Computed values

(011̄8)-oriented Ga₈Te₃S₅ surface (#160) | r²SCAN+rVV10 (remark: perhaps lowered by a distortion) | surface energy 0.5 J/m2